Computed values

Within DFT-r2SCAN, an O atom (bonded to 2 In and 1 Ga; 3.39 Å from the defect) at an O vacancy holding one H (charge -1; as H on metal; the missing O was bonded to 1 In, 1 Ga and 1 Zn; nearest metals Zn at 1.6 Å, Ga at 2.0 Å, In at 2.5 Å, Ga at 3.2 Å and Zn at 3.7 Å) in amorphous InGaZnO4 of low density (4.75 g/cm³) (remark: such values missed their lab check; a learned potential made the glass; metals trap two of the electrons, and in HSE06 such forms are almost never as stable as charge +1) is found to have a ¹⁷O quadrupole coupling constant (C_Q) of 5.64 MHz and an EFG asymmetry parameter η of 0.60.